NiRhSn2 [Pnnm] by r2SCAN meta-GGA -> Ni 3d partial density of states at the Fermi level per eV per Ni atom 0.47, Rh 4d partial density of states at the Fermi level per eV per Rh atom 0.36, Sn 5s partial density of states at the Fermi level per eV per Sn atom 0.052, Sn 5p partial density of states at the Fermi level per eV per Sn atom 0.36